Simulation summary

Q: What does DFT-r2SCAN give for rhombohedral LaAlO3 [R-3c]?
A: The reaction exothermicity with solid nickel is 0.00 eV per Ni atom and the first-stage gravimetric Ni uptake capacity is 0.0 %.